With r2SCAN meta-GGA, we obtain for diffusion of interstitial boron in hafnium [P6₃/mmc] (at the highest saddle for diffusion in three dimensions, B next to 6 Hf) a lower local-mode energy ħω_⊥ of boron transverse to the path (frozen host) of 48 meV and a higher vibrational energy ħω of B perpendicular to the migration path (host atoms fixed) of 90 meV.